Calculated properties

Cs₂PaF₇ in C2/c, p-type carriers by HSE06 with spin–orbit coupling (remark: The holes are so heavy that they may hop rather than move in bands, which the calculation assumes) -> Seebeck coefficient at 900 K (doping 1e+18 per cm³) 813 μV/K, Seebeck coefficient at 900 K (doping 1e+19 per cm³) 615 μV/K, Seebeck coefficient at 900 K (doping 1e+20 per cm³) 416 μV/K, Seebeck coefficient at 900 K (doping 1e+21 per cm³) 216 μV/K
high-temperature LaIr₂Si₂ by PBEsol with spin–orbit coupling -> superconducting temperature at other mu star (0.10) 1.7 K, superconducting temperature at other mu star (0.16) 0.53 K
C₁₀H₁₄B₂CdCl₄N₂O₄ in P1̄, p-type carriers by HSE06 with spin–orbit coupling -> Seebeck coefficient at 600 K (doping 1e+18 per cm³) 750 μV/K, Seebeck coefficient at 600 K (doping 1e+19 per cm³) 551 μV/K, Seebeck coefficient at 600 K (doping 1e+20 per cm³) 352 μV/K, Seebeck coefficient at 600 K (doping 1e+21 per cm³) 148 μV/K
4H-ZnS in P63mc by DFT (r2SCAN) -> compliances at 0 K (S11 + S12) 6.28 1/TPa, compliances at 0 K (S13) -1.88 1/TPa, compliances at 0 K (S33) 7.95 1/TPa
C15 LaNi₂ in Fd3̄m by DFT (r2SCAN) -> highest phonon energy 27 meV
antiperovskite Ho₃AlC by hybrid DFT (HSE06) -> undoped carriers of each sign (300 K) 1e+20 per cm³, undoped carriers of each sign (600 K) 1.5e+20 per cm³, undoped carriers of each sign (900 K) 2.3e+20 per cm³
VAu₄ in I4/m, at 300 K by DFT (r2SCAN) -> cubic forces at classical thermal displacements percent of harmonic 22, four phonon percent of heat carrying phonons scattering 13, tunnelling percent of conductivity 6
Bi₁₄Mo₅O₃₆ in C2 by DFT (r2SCAN) -> largest shear thickness coupling k2 0.9 %, largest clamped film e31f 0.52 C/m², largest harvesting figure 0.88 GPa
Cu₂CdSiSe₃S in Cm by DFT (r2SCAN) -> electronic permittivity 7.99, ionic permittivity 2.75, refractive index 2.83, birefringence 0.066, reflectance below the gap 0.228, electronic polarisability 28.7 Å³ per formula unit
NiIr8 in I4/mmm by PBEsol with spin–orbit coupling -> electron phonon coupling lambda 0.44, three lowest branches share of lambda 10 %, superconducting temperature 0.69 K, superconducting temperature anisotropic 0.78 K, superconducting temperature by McMillan's formula 0.76 K, superconducting temperature by Allen and Dynes formula 0.77 K
SrMgV(PO4)2 in P-1 by r2SCAN+U -> rms displacement at 298 K (Sr, a) 0.101 Å, rms displacement at 298 K (Sr, b) 0.091 Å, rms displacement at 298 K (Sr, c) 0.083 Å, rms displacement at 298 K (Mg, a) 0.077 Å, rms displacement at 298 K (Mg, b) 0.106 Å, rms displacement at 298 K (Mg, c) 0.103 Å
zircon-type YAsO₄ in I4₁/amd, at 600 K by DFT (r2SCAN) -> frequency below which heat is carried in 100 nm grains (50%) 99 cm-1, frequency below which heat is carried in 100 nm grains (90%) 245 cm-1
Ga₂AlVO₆ in C2/c, at 600 K by r2SCAN+U -> lattice thermal conductivity 10 W/(m K), isotopically pure lattice thermal conductivity 10 W/(m K), lattice thermal conductivity in 100 nm grains 6.2 W/(m K), lattice thermal diffusivity 2.8 mm²/s, isochoric heat capacity 3.64 MJ/(m³ K), heat capacity weighted anharmonic linewidth percent of frequency 1.8
LaMg₂NbN₄ in Pmn2₁ by DFT (r2SCAN) -> mean phonon frequency (La) 126 cm-1, mean phonon frequency (Mg) 308 cm-1, mean phonon frequency (Nb) 265 cm-1, mean phonon frequency (N) 485 cm-1
YCuSc₄S₈ in R3m by DFT (r2SCAN) -> largest shear thickness coupling k2 0.3 %, largest clamped film e31f 0.13 C/m², largest harvesting figure 0.13 GPa
P2-NaCoO₂ in P6₃/mmc by r2SCAN+U -> static permittivity 8.0